| Formula | Symmetry | Case | Theory | Remark | Formation energy [eV] |
|---|---|---|---|---|---|
| Nb14MoRh | P4/mmm | Vac_Nb (q = 0) (site 1 of 5), 32-atom cell, from the pure elements | mBEEF | doubtful: it includes the strain energy of another functional's geometry | 3.20 |
| Nb7V | I4/mmm | neutral V vacancy, 32-atom cell, V-rich | DFT-PBEsol | - | 2.67 |
| Ni2B | Fm-3m | Vac_B (q = 0), 24-atom cell, B-rich | SCAN | doubtful: it includes the strain energy of another functional's geometry | 2.61 |
| Fe2Pt9Zn | P4/mmm | Pt_Zn (q = 0), 48-atom cell, from the pure elements | DFT-PBEsol | - | 1.40 |
| Ti2VO6 | P42/mnm | Ti_V (q = 0), 36-atom cell, from the pure elements | vdW-DF2 | doubtful: it includes the strain energy of another functional's geometry | -1.99 |
| TaMnPt2 | P4/mmm | neutral Pt-on-Mn antisite, 32-atom cell, from the pure elements | DFT-PBEsol | - | -0.13 |
| Y6BS5 | C2/m | Vac_S (q = 0) (site 2 of 3), 36-atom cell, from the pure elements | SevenNet-0 (machine-learned potential) | - | 4.64 |
| In2GaP2As | Pm | neutral In vacancy (site 2 of 4), 24-atom cell, from the pure elements | DFT (LDA) | doubtful: it includes the strain energy of another functional's geometry | 3.98 |
| GaBPAs | R3m | neutral P vacancy, under -1.2% of biaxial strain in the (0001) plane (on the ordered crystal's own axes), 28-atom cell, from the pure elements | hybrid DFT (HSE06) | doubtful: it includes the strain energy of another functional's geometry | 2.01 |
| Ca2CoSn8 | P4/mmm | Sn_Ca (q = 0), 33-atom cell, from the pure elements | DFT (r2SCAN) | - | 2.51 |
| Mg2Cd3S4Te | R3m | Mg_i (q = 0), 40-atom cell, from the pure elements | hybrid DFT (HSE06) | - | 2.54 |
| Sb2Se | P-3m1 | neutral Sb-on-Se antisite (6-fold site), 36-atom cell, Sb-rich | HSE06+D3(BJ) | doubtful: it includes the strain energy of another functional's geometry | 0.46 |